Calculated properties

HfLiNaO3 in C2/c
functional: r2SCAN meta-GGA
ω_max(Γ) without LO-TO splitting: 714 cm-1
scattering efficiency S of the strongest band at Raman shifts from 120 to 400 cm⁻¹: 17.2 10⁻⁹ per cm and steradian
area of the dominant Raman band in the 120–400 cm⁻¹ window normalised to the whole-spectrum area: 12 %
Raman efficiency summed over all non-longitudinal modes between 120 and 400 cm⁻¹: 56.6 10⁻⁹ per cm and steradian

AlMn2C in P63/mmc
functional: r2SCAN meta-GGA
ω_max(Γ) without LO-TO splitting: 615 cm-1